Computed values

Task: estimate the r2SCAN+rVV10 and PBEsol+U result for hexagonal Ba₃V₂Se₃S₄ (P6₃, No. 173).
Answer: static dielectric constant 14.4

Task: estimate the r2SCAN+U result for KAg2FeV2O8 (P-3).
Answer: net magnetic moment 0.00 μB per atom

Task: estimate the r²SCAN result for orthorhombic Hf₃AlN (hafnium aluminum nitride) (Cmcm, No. 63).
Answer: highest mode slope 4.7 cm-1/GPa, highest mode Gruneisen parameter 1.43, least Gruneisen parameter of modes from 50 cm-1 0.8 and bulk modulus 162 GPa
Experiment gives Hf3AlN (phase not stated) a bulk modulus of 149 GPa (ceramic).

Q: What does r2SCAN+U give for trigonal Ba₃CrNb₂O₉ (barium chromium niobium oxide) (P3̄m1, No. 164) (at 300 K) (remark: metallic, and in good metals electrons carry most of the heat; the lattice part leaves out scattering by electrons, so may be too high)?
A: The lattice thermal conductivity is 9.5 W/(m K), the isotopically pure lattice thermal conductivity is 9.6 W/(m K), the lattice thermal conductivity in 100 nm grains is 5.5 W/(m K), the lattice thermal diffusivity is 3.8 mm²/s, the isochoric heat capacity is 2.54 MJ/(m³ K) and the heat capacity weighted anharmonic linewidth percent of frequency is 1.6.

Q: What does r²SCAN give for ullmannite-type PdSbS (P2₁3, No. 198)?
A: The resistivity rise at 300 K is 0.37 % per K, the resistivity at 77 K is 6.7 μΩ cm, the resistivity of 8nm wire along best of three axes at 300 K is 110 μΩ cm, the current weighted mean free path at 300 K is 12 nm, the Drude lifetime at 300 K is 18 fs and the electronic thermal conductivity by Wiedemann Franz at 300 K is 16 W/(m K).

Task: estimate the r²SCAN result for tetragonal Cu₂GaAlS₄ (copper gallium aluminum sulfide) (I4̄2m, No. 121) (at 300 K).
Answer: frequency below which heat is carried (50%) 38 cm-1 and frequency below which heat is carried (90%) 86 cm-1

Q: What does r2SCAN with spin–orbit coupling give for Zn2SnGeAs4 (I-4) (remark: The undoped crystal's own electrons and holes change the coefficient by 10 μV/K or more up to 10¹⁸ per cm³ at 600 K and up to 10¹⁹ at 900 K, and the second set's often at heavier doping and lower temperature too. Those values, of which some even have their sign reversed, hang on the gap, and on giving electrons and holes the same relaxation time. r2SCAN usually makes a gap too narrow. HSE06 gives these bands a gap of 0.82 eV)?
A: The undoped carriers of each sign (300 K) is 9.1e+14 per cm³, the undoped carriers of each sign (600 K) is 1.2e+17 per cm³ and the undoped carriers of each sign (900 K) is 1e+18 per cm³.

Q: What does PBEsol with spin–orbit coupling give for tetragonal BaPtSi₃ (barium platinum silicide) (I4mm, No. 107)?
A: The resistivity at 300 K is 25.0 μΩ cm.

Task: estimate the r2SCAN+rVV10 and r2SCAN result for tetragonal BeSiSb₂ (I4̄2d, No. 122) (remark: signs depend on the cell's orientation).
Answer: piezoelectric strain coefficient (d14) -1.6 pC/N and piezoelectric strain coefficient (d36) -1.5 pC/N

Q: What does HSE06 with spin–orbit coupling give for monoclinic AgBi₂S₃Cl (P2₁/m, No. 11)?
A: The undoped conductivity over relaxation time (best conducting, 600 K) is 0.00016 ×10¹⁸ per Ω m s, the undoped conductivity over relaxation time (best conducting, 900 K) is 0.013 ×10¹⁸ per Ω m s, the undoped conductivity over relaxation time (second, 600 K) is 9.6e-05 ×10¹⁸ per Ω m s, the undoped conductivity over relaxation time (second, 900 K) is 0.0079 ×10¹⁸ per Ω m s, the undoped conductivity over relaxation time (third, 600 K) is 7e-05 ×10¹⁸ per Ω m s and the undoped conductivity over relaxation time (third, 900 K) is 0.0053 ×10¹⁸ per Ω m s.

Q: What does r²SCAN give for monoclinic Sr₂ScSbO₆?
A: The electronic permittivity is 3.90, the ionic permittivity is 15.5, the refractive index is 1.97, the birefringence is 0.009, the reflectance below the gap is 0.107 and the electronic polarisability is 15.3 Å³ per formula unit.

Task: estimate the r²SCAN result for tetragonal EuMnSbF (P4/nmm, No. 129).
Answer: theoretical least direct gap 0.16 eV and theoretical band gap with spin-orbit coupling 0.00 eV